Simulation summary

Ag2ScNaCl6 [R3], Au_Ag (site 2 of 2), 1 out of 8 / hybrid DFT (HSE06) / substitution energy: 1.25 eV
Ca5In [P4/mmm], neutral In interstitial, 24-atom cell, Ca-rich / hybrid DFT (HSE06) (remark: doubtful: it includes the strain energy of another functional's geometry) / formation energy: 1.24 eV
Al2Ru [I4/mmm], Na_Ru, 1 out of 9 / r²SCAN+rVV10 / substitution energy: 4.51 eV
Ni9La2Si [Cmmm], Va_La^0, vs. pure elements, 36 atoms/cell / hybrid DFT (HSE06) (remark: doubtful: it includes the strain energy of another functional's geometry) / formation energy: 4.97 eV
Al2CuPt2Ru [P-4m2], Va_Cu^0, vs. pure elements, 24 atoms/cell / DFT (r2SCAN) / formation energy: 1.08 eV
TeSe3O8 [C2] / DFT (PBEsol) (remark: doubtful) / hole mass (harmonic mean over directions): 2.637 m_e / Poisson's ratio (Hill average): 0.235
Li2GeZrSe4 [P2/m], P substituting for Se (next to 2 Ge, 3 Li and 1 Zr), 6.25% P / DFT (r2SCAN) / lattice constant a: 6.713 Å / lattice constant b: 3.864 Å / lattice constant c: 6.829 Å / mean distance from the doped site to its 6 nearest neighbours: 2.643 Å / change in volume per atom: -1.035 %
NiCo7B8 [Pm] / DFT-LDA / density of states within about 0.4 eV of the Fermi level: 0.327 states/eV per atom
GaAuMg2Se4 [I-42m], (100) slab, 14.8 Å slab / DFT (r2SCAN) / electron affinity: 4.74 eV
Ga5Rh6Sc [C2/m], Va_Rh^0 (next to 6 Ga, 6 Rh and 2 Sc), supercell size: 36 atoms / DFT (PBEsol) / density of states within about 0.4 eV of the Fermi level: 0.331 states/eV per atom
Ba3MgY3Se8 [R-3m], neutral Se interstitial, 30-atom cell / DFT (r2SCAN) / density of states within about 0.4 eV of the Fermi level: 0.251 states/eV per atom
HfZrMoIr [F-43m] / MACE-MPA-0 (machine-learned potential) (remark: without LO-TO splitting) / highest zone-center phonon frequency: 190 cm-1
YInO3 [P63cm], Ca substituting for Y (site 2 of 2), 1 in 6 / DD-RSH-CAM / calculated gap between filled and empty levels: 0.000 eV / net spin moment of the cell: 1 μB / largest spin moment on one atom: 0.146 μB
WYN3 [Pmc21], (010) slab, 17.7 Å slab / DFT (r2SCAN) / electron affinity: 3.38 eV
TiZr2HfN4 [P3m1], (11-20) slab, 4.6 Å slab / DFT (PBEsol) / surface energy: 2.75 J/m2
Ba4Ta2O9 [P63/m], Se substituting for O (4-fold site), 1 in 18 / HSEsol / calculated widest gap near the Fermi level: 4.262 eV / calculated gap between filled and empty levels: 4.262 eV
InCdRbCl6 [P312], (11-20) slab, 6.7 Å slab / HISS / calculated band gap: 5.48 eV
HgZnSe2 [Cm], (010) surface, 4.1 Å film / DFT (PBEsol) / ionization energy: 5.53 eV
Ga3La [C2/m], (010) slab, 10.6 Å slab / DFT (r2SCAN) / work function: 3.75 eV
Sn2Si3C2Ge3 [C2], Fe_Sn, 1 out of 6 / SCAN+rVV10 / net spin moment of the cell: 2 μB / largest spin moment on one atom: 2.531 μB
Ga4Se3S [Pmc21], neutral Ga vacancy (site 3 of 4), 32-atom cell, from the pure elements / PET-OMat-S (machine-learned potential) (remark: doubtful: it includes the strain energy of another functional's geometry) / formation energy: 1.97 eV
cubic BAs [F-43m], (110) surface, 6.8 Å film / HSE06@PBE / calculated smallest direct gap: 2.420 eV; vs lab value: bulk BAs (F-43m): smallest direct gap 4.12 eV (298 K, ellipsometry)
ZnMoZrHf [P4mm], (110) slab, 11.9 Å slab / DFT (PBEsol) / work function: 4.37 eV
Mo3V2Ta3 [Immm], (010) slab, 6.7 Å slab / r²SCAN+SOC / work function: 4.82 eV
V8N [P42/mnm], (100) slab, 17.2 Å slab / r²SCAN+rVV10 / surface energy: 3.21 J/m2
Ir4Cr, (110) thin film, ~8 Å thick ({210} of the parent cubic lattice), outermost Ir replaced by Au / DFT (r2SCAN) / net magnetic moment: 0.49 μB/atom
WZnN2 [P63mc] / MS1 / density of states within about 0.4 eV of the Fermi level: 0.048 states/eV per atom
Zn5S2SeTe2 [R3m], Va_Te^0 (site 2 of 2), vs. pure elements, 40 atoms/cell / DFT (r2SCAN) / formation energy: 3.08 eV
HfGe4SiN8 [R3m] / r²SCAN+D3(BJ)-ATM / calculated widest gap near the Fermi level: 1.972 eV / calculated gap between filled and empty levels: 1.972 eV
AgCo [P3m1], Cu_Ag (site 1 of 2), 1 out of 18 / DFT (r2SCAN) / lattice constant a: 2.707 Å / lattice constant c: 8.845 Å / mean distance from the doped site to its 12 nearest neighbours: 2.733 Å / change in volume per atom: -0.812 %
In2CuLa [Cmcm], (001) slab, 10.9 Å slab / HISS / density of states within about 0.2 eV of the Fermi level: 0.527 states/eV per atom
Sn2Co2Ca [I4/mmm], (101) slab, 3.9 Å slab / MACE-MPA-0 (machine-learned potential) / surface energy: 0.91 J/m2